Simulation summary

| compound | space group | case | functional | remark | result | lab value |
|---|---|---|---|---|---|---|
| Al$_2$P$_3$Sc | P$\bar{6}$m2 | - | DFT-PBE | doubtful: the average over energy may be far from the value at the Fermi level itself, and can even change the other way | density of states within about 0.4 eV of the Fermi level 0.233 states/eV per atom | - |
| tantala (Ta$_2$O$_5$) | Pbam | - | HSE06@PBE | - | calculated band gap 4.80 eV | Ta2O5 (phase not stated): band gap = 4.0 eV (n-type) |
| NbO$_4$V | Pmma | - | DFT-PBEsol | - | density of states within about 0.4 eV of the Fermi level 0.335 states/eV per atom; spin polarisation near the Fermi level 65.29 %; largest spin moment on one atom 1.517 μB | - |
| AlCuNi | P3m1 | (11$\bar{2}$0) surface plane, 6.6-Å-thick slab | DFT-PBEsol | - | surface energy 1.70 J/m² | - |